r²SCAN+rVV10 run on a-SiO2 with 4.1 surface OH sites per nm², etch step (*O)Si(OH)3 + H2O(g) + H2O(g) → *OH + H2O(g) + Si(OH)4(g) (H2O breaking the last Si-O back bond, with a second H2O as the proton's relay; once the site has reacted with 2 H2O), Si center with Si-O distances of 1.62, 1.63, 1.63 and 1.63 Å before reaction, 1.63 Å bond cleaved, 1.45 nm² simulation cell (remark: one patch of a glass that a learned potential made; one site of one small amorphous model; the saddle may be that of another motion; the surface is metastable, as it has a lower form) finished: Si-O distance at the transition state (a bond that the reaction forms) = 1.72 Å, transition-state O-H distance, shorter of the two bonds made = 0.98 Å, transition-state O-H distance, longer of the two bonds made = 1.05 Å, O-H bond length at the saddle point, shorter of two broken bonds = 1.47 Å, O-H distance at the TS (longer of the two bonds cleaved) = 1.98 Å, scissile Si–O bond length in the transition structure = 1.92 Å
RPBE//r²SCAN+rVV10 run on amorphous-phase ZrF4, reaction Zr* + 4 F* + CO(g) → Zr vacancy + ZrF4(CO)(g) at a top Zr atom (originally bonded to 6 F), 1.39 nm² surface cell (remark: not checked against measurements; one site of one small amorphous model) finished: overall reaction energy per atom removed = 1.23 eV
r²SCAN run on amorphous Ga-Zn mixed oxide with a molar Ga-to-Zn ratio of 1:5, O atom (bonded to 1 Ga and 3 Zn; 2.93 Å from the defect) at an O vacancy holding two H (charge +2; as one H on metal and a hydroxyl; the missing O was bonded to 4 Zn; nearest metals Zn at 1.9 Å, Zn at 1.9 Å, Zn at 2.3 Å, Zn at 2.9 Å and Zn at 3.1 Å) (remark: not checked against measurements; a learned potential made the glass; without the cell's charged background, about 0.2 eV higher per unit of positive charge; with the core hole its sign may differ) finished: initial-state chemical shift of the O 1s binding energy from its mean in the defect-free film = 0.79 eV, initial-state ΔBE(O 1s) vs. the same atom without the defect = 0.15 eV
r²SCAN run on Cu in Fm-3m, ordered alloy with Zr on 1 of 16 Cu sites, neutral Cu15Zr cell of symmetry Fmmm, in tension along [110], other stresses relaxed finished: lateral strain ε_lat normal to the plane containing the load axis and [001] at 1% longitudinal tensile strain = 0.3 %, lateral strain ε_lat normal to the plane containing the load axis and [001] at 2.5% longitudinal tensile strain = 0.6 %, lateral strain ε_lat normal to the plane containing the load axis and [001] at 3.8% longitudinal tensile strain = 0.9 %, lateral strain ε_lat normal to the plane containing the load axis and [001] at 4.4% longitudinal tensile strain = 1.1 %, lateral strain ε_lat normal to the plane containing the load axis and [001] at 5% longitudinal tensile strain = 1.3 %, lateral strain ε_lat normal to the plane containing the load axis and [001] at 6.2% longitudinal tensile strain = 1.8 %
r²SCAN run on amorphous In-Zn mixed oxide with a molar In-to-Zn ratio of 1:1, Zn atom (bonded to 3 O and 1 H; to 4 O without the defect; 1.65 Å from the defect) at interstitial H (charge -1; as H on metal; nearest metals Zn at 1.6 Å, Zn at 1.7 Å, In at 3.3 Å, Zn at 3.5 Å and In at 3.6 Å) (remark: such values missed their lab check; a learned potential made the glass; usually not the lowest form at this charge) finished: ⁶⁷Zn NMR quadrupolar coupling parameter C_Q = -17.9 MHz, quadrupolar asymmetry = 0.85
r²SCAN + T-matrix and Boltzmann transport run on cubic indium oxide, Gd incorporated on the In sublattice (Gd_In), 1 × 10²⁰ cm⁻³ neutral defects on C2 indium sites (remark: this method missed its lab check) finished: mean phonon-defect scattering rate at 0.5 THz (mass perturbation only) = 0.0022 ns⁻¹, mean phonon-defect scattering rate at 1 THz (mass perturbation only) = 0.037 ns⁻¹, mean phonon-defect scattering rate at 1.5 THz (mass perturbation only) = 0.22 ns⁻¹, mean phonon-defect scattering rate at 2 THz (mass perturbation only) = 0.91 ns⁻¹, mean phonon-defect scattering rate at 3 THz (mass perturbation only) = 7.5 ns⁻¹, mean phonon-defect scattering rate at 4 THz (mass perturbation only) = 12 ns⁻¹
r²SCAN run on an extra B atom in amorphous TiSi, mean over cells, without zero-point energy (remark: not checked against measurements; the chain of hops may not join up in DFT; for H in metallic glasses such barriers are mostly above the measured ones; a learned potential made the glass) finished: E_perm per atom vs. α-rhombohedral B = 1.40 eV, diffusion activation energy ED = 2.14 eV
transition-state theory with Eckart tunneling on ωB97M-V//ωB97X-D3(BJ) run on gas-phase reaction of GaF3 with CH3C(O)OH to form Ga(CH3C(O)O)F2 by proton transfer and HF elimination (remark: this method missed its lab check on rates; in ωB97M-V at 300 °C it's limited by collisions, so only an upper bound; overstated, as the saddle lies below the reactants) finished: log10 per-collision reaction probability (HPL, 100 °C) = 0.0, log10 per-collision reaction probability (HPL, 200 °C) = 0.0, log10 per-collision reaction probability (HPL, 300 °C) = 0.0, log10 per-collision reaction probability (HPL, 400 °C) = -0.1